Within DD-RSH-CAM with spin-orbit coupling, CuBSeS [I212121] is found to have a calculated DD-RSH-CAM minimum direct gap minus fundamental gap of 0.01 eV. Ni4Nb2O9 [P-3c1] was studied in Meep, on r²SCAN+U with the gap of HSE06, where its polarization extinction ratio (PER) of the wire grid at 193 nm equals 43.0 dB and its TM transmittance of the wire-grid polarizer at 193 nm equals 27 %. Within r²SCAN+rVV10, W4Al3B4 [P42/nmc] is found to have a bulk modulus K of 262 GPa. Within r²SCAN+D4, tungsten sulfoselenide (WSeS) [P-6m2] is found to have a cell volume per atom of 19.5 Å3/atom. tetragonal chalcocite (cuprous sulfide) (temperature: 600, bands: hse06, carriers: holes, doping: 19) was studied in perturbation theory (r²SCAN), where its ε∞ used in AMSET equals 11.7. vanadium disilicide (VSi2) [P6222] was studied in a learned potential, quasi-harmonic to first order, on a structure that the potential relaxed and DFT didn't, where its axial thermal expansivity (1/c)(dc/dT) at room temperature from an ML potential equals 7.1 ×10⁻⁶ K⁻¹. Experiment gives it a linear thermal expansion coefficient of 11.2 10⁻⁶/K (C40). Al4Si3O12 [Pnma] was studied in HSE06, where its calculated band gap equals 6.21 eV. Nd2BiO2 [I4/mmm] was studied in PBEsol, where its bulk modulus K equals 69 GPa. Nb9Bi [P4/mmm] was studied in r²SCAN, where its G-modulus equals 22 GPa and its Young's modulus of elasticity equals 64 GPa. Within r²SCAN, the (213) surface of Zr6ON2 [Pnnm] is found to have a surface energy per unit area of 2.05 J/m2. ScInMoO6 [Pnc2] (elements: In and Sc) was studied in r²SCAN, where its minimum In/Sc site-exchange energy equals -0.21 eV. In2BiTe [P4/mmm] was studied in r²SCAN+rVV10, where its E_form equals -0.21 eV per atom.